Calculated properties

The band of the skeletal bend at Si bonded to three C and O (mixed with the antisymmetric Ga-O stretch of O bonded to two Ga and Si; skeletal bend at N bonded to two C and two Ga; one mode per cell) at the reacting site after the step SiMe3(NMe2) → SiMe3* + NMe2* on clean β-Ga2O3(010) surface (computational cell 1.4 nm² in area) was studied in rev-vdW-DF2 (remark: not checked against measurements; the product may have lower forms), where its infrared intensity (per cell, field normal to the surface) equals 0.2 km/mol.
Within GGA-PBEsol, the band of the up-and-down vibration of H bonded to three Mo (mixed with the in-plane vibration of H bonded to three Mo; one mode per cell) at the reacting site after the step H2S → SH* + H* (H2S dissociates at a bond to H) on Mo(110)-(2×1)-O surface, 0.5 ML O in threefold hollows (computational cell 1.1 nm² in area) (remark: not checked against measurements; the product may have lower forms) is found to have an infrared intensity (per cell, field normal to the surface) of 0.3 km/mol.
The band of the twist of CH2 bonded to C and Ru (mixed with the rock of CH3 bonded to C; rock of CH2 bonded to C and Ru; one mode per cell) at the reacting site after the step Ru(dmbd)(CO)3 → Ru(dmbd)(CO)2* + CO (dmbd = 2,3-dimethylbutadiene) on hydroxylated α-Al2O3(0001), with 15.3 bridging OH per nm² (1.4 nm² cell) was studied in rev-vdW-DF2 (remark: not checked against measurements; the product may have lower forms), where its infrared intensity (per cell, field normal to the surface) equals 1.5 km/mol.
The band of the Mo-O stretch of O bonded to Ir and Mo (one mode per cell) at the reacting site after the step MoO2Cl2 → MoOCl2* + O* on bare Ir(111) (1.0 nm² cell) was studied in rev-vdW-DF2 (remark: not checked against measurements; the product may have lower forms), where its infrared intensity (per cell, field normal to the surface) equals 0.8 km/mol.
The band of the torsion of CH3 bonded to C (mixed with the skeletal bend at Hf bonded to three N and O; skeletal bend at N bonded to two C and Hf; one mode per cell) at the reacting site after the step O-H* + Hf(NEtMe)4 → O-Hf(NEtMe)3* + HNEtMe on OH/H-terminated Si(100)-(2×1) (one of each per dimer, all OH on the same side of the dimer row) (computational cell 1.2 nm² in area) was studied in r²SCAN+rVV10 (remark: not checked against measurements; the product may have lower forms), where its infrared intensity (per cell, field normal to the surface) equals 1.1 km/mol.
Within GGA-PBEsol, the band of the bend of OH bonded to three La (the lower in wavenumber of 2 such; one mode per cell) at the reacting site before the step O-H* + SiMe3(NMe2) → O-SiMe3* + HNMe2 on hydroxylated hexagonal La2O3(0001), with 10.0 OH per nm² (1.2 nm² cell) (remark: not checked against measurements; one of several forms of this termination) is found to have an infrared intensity (per cell, field normal to the surface) of 0.1 km/mol.
Within GGA-PBEsol, the band of the bend of OH bonded to Ga and In (the 2nd highest in wavenumber of 4 such; one mode per cell) at the reacting site before the step O-H* + MoO2Cl2 → O-MoO2Cl* + HCl on amorphous InGaZnO4 with 6.9 OH per nm² (1.2 nm² cell) (remark: not checked against measurements; one small patch, and a learned potential made the glass) is found to have an infrared intensity (per cell, field normal to the surface) of 6.6 km/mol.
The band of the skeletal bend at N bonded to two C, Ru and Ta (mixed with the skeletal bend at Ta bonded to four N and three Ru; the lower in wavenumber of 2 such; 3 modes per cell) at the reacting site after the step Ta(NMe2)5 → Ta(NMe2)4* + NMe2* on Ru(0001) (clean) (computational cell 1.0 nm² in area) was studied in r²SCAN+rVV10 (remark: not checked against measurements; the product may have lower forms), where its infrared intensity (per cell, field normal to the surface) equals 5.1 km/mol.
Within r²SCAN+rVV10, the band of the Si-O stretch of OH bonded to Hf and Si (one mode per cell) at the reacting site after the step O-H* + Hf(NEtMe)4 → O-Hf(NEtMe)3* + HNEtMe on α-cristobalite SiO2(101) slab bearing 4.9 single silanols (≡Si-OH) per square nanometer of surface (computational cell 1.6 nm² in area) (remark: not checked against measurements; the product may have lower forms) is found to have an infrared intensity (per cell, field normal to the surface) of 100 km/mol.
Within rev-vdW-DF2, the band of the O-H stretch of OH bonded to Hf and two Zr (one mode per cell) at the reacting site after the step O-H* + HfCl4 → O-HfCl3* + HCl on hydroxylated monoclinic ZrO2(001), with 7.5 bridging OH per nm² (1.1 nm² cell) (remark: not checked against measurements; the product may have lower forms) is found to have an infrared intensity (per cell, field normal to the surface) of 0.6 km/mol.
Within rev-vdW-DF2, the band of the rock of CH3 bonded to two Rh (the lower in wavenumber of 2 such; one mode per cell) at the reacting site before the step Me* + H* → CH4 (earlier: CH4 dissociates at a bond to H) on bare Rh(111) (1.0 nm² cell) (remark: not checked against measurements) is found to have an infrared intensity (per cell, field normal to the surface) of 0.0 km/mol.
Within r²SCAN+rVV10, the band of the rock of CH2 bonded to C and Si (mixed with the rock of CH2 bonded to two C; the lower in wavenumber of 2 such; one mode per cell) at the reacting site after the step O-H* + Si(nPr)Cl3 → O-Si(nPr)Cl2* + HCl on hydroxylated (-111)-oriented monoclinic HfO2 surface with 2.3 × 10¹⁴ terminal and 2.3 × 10¹⁴ bridging OH per cm² (computational cell 1.3 nm² in area) (remark: not checked against measurements; the product may have lower forms) is found to have an infrared intensity (per cell, field normal to the surface) of 18 km/mol.